We ran r2SCAN on VRhPd₂ (space group Pmmn) and found that its electron occupation of the 3d subshell per vanadium atom is 3.7, its mean energy of the filled vanadium 3d states measured from the Fermi level is -2.16 eV, its electron occupation of the 4d subshell per rhodium atom is 8.3, its mean energy of the filled rhodium 4d states measured from the Fermi level is -2.74 eV, its electron occupation of the 4d subshell per palladium atom is 9.2 and its mean energy of the filled palladium 4d states measured from the Fermi level is -3.44 eV. We ran r2SCAN+U on Sr₂CeMnO₆ (space group P2₁/c) and found that its average volume per atom is 13.4 Å3/atom. We ran r2SCAN+U on LiPbVCl6 (space group P312) and found that its electron DOS mass m_de is 9.9 m0, its effective conduction band density of states (300 K) is 7.9e+20 cm⁻³, its energy of the next same-spin conduction band above the lowest conduction band is 1.17 eV, its m_h is 7.9 m0, its density of states effective mass of holes is 8.6 m0 and its N_V (300 K) is 6.3e+20 cm⁻³. We ran r2SCAN+U+rVV10 on BiCu₂Cl₆ (space group C2) and found that its saturation magnetisation μ_0M_s is 0.053 T.